DFT results

Calculations on YMoO3 (Pnma) with r2SCAN+U yield a m_h* along a of 3.6 m_e, a m_h* (∥ b) of 3.8 m_e and an effective hole mass along the crystallographic c axis of 5.2 m_e.
With r²SCAN, we obtain for Cs4Hg2PbSn (Amm2) a m_h* (∥ b) of 0.62 m_e, an effective hole mass along the crystallographic c axis of 2.1 m_e and a m_h* along a of 2.3 m_e.
Calculations on RaAm(CO3)2F (R-3m) with r²SCAN yield a m_h (∥ ab) of 8.7 m_e.
With r2SCAN+U, we obtain for Ba2MnO3 (C2/c) a hole effective mass at 13° from the c* axis of 17 m_e and a m_h* (∥ b) of 40 m_e.
Calculations on NaNdGa4Se8 (Fddd) with r2SCAN+rVV10 yield a m_h* along a of 0.78 m_e, a m_h* (∥ b) of 0.80 m_e and an effective hole mass along the crystallographic c axis of 2.2 m_e.
Calculations on C4H6ClLiN2 (Pca2_1) with r2SCAN+rVV10 yield an effective hole mass along the crystallographic c axis of 1.0 m_e.
With r2SCAN+rVV10, we obtain for NaGeCl3 (P2_1/c) a m_h* (∥ b) of 0.51 m_e and a m_h* along a of 1.9 m_e.
Calculations on CsPmTiSe4 (P2_1/m) with r2SCAN+rVV10 yield a m_h* (∥ b) of 0.43 m_e, a hole band mass in a direction inclined at 2° to [100] of 2.2 m_e and a hole effective mass at 2° from the c* axis of 7.7 m_e.
Calculations on NaAgCuF6 (P4_2nm) with r²SCAN yield a m_h (∥ ab) of 4.7 m_e and an effective hole mass along the crystallographic c axis of 17 m_e.
Calculations on Na2Cu3(SeO3)4·4H2O (P2_1/c) with r²SCAN yield a hole effective mass at 19° from the normal to the bc plane of 22 m_e and an effective mass of holes at 19° to the c-axis of 43 m_e.
With r²SCAN, we obtain for Na2Sn(PO4)2 (P-3) a m_h (∥ ab) of 5.9 m_e and an effective hole mass along the crystallographic c axis of 3.4 m_e.
Calculations on Tl2CdInCl5 (Immm) with r2SCAN+rVV10 yield an effective hole mass along the crystallographic c axis of 0.42 m_e, a m_h* (∥ b) of 1.1 m_e and a m_h* along a of 6.0 m_e.
Calculations on C8H21O4PS (P-1) with r2SCAN+rVV10 yield an effective mass of holes in a direction inclined at 17° to [110] of 31 m_e.
Calculations on TmWO4Br (P-1) with r²SCAN yield a m_h* along a of 0.38 m_e.
With r2SCAN+rVV10, we obtain for Y2GeBr2 (R-3m) a m_h (∥ ab) of 0.73 m_e and an effective hole mass along the crystallographic c axis of 17 m_e.
Calculations on SrSnO3 (C2/m) with r²SCAN yield a hole effective mass at 3° from the c* axis of 1.1 m_e, a m_h* (∥ b) of 6.5 m_e and a hole band mass in a direction inclined at 3° to [100] of 6.7 m_e.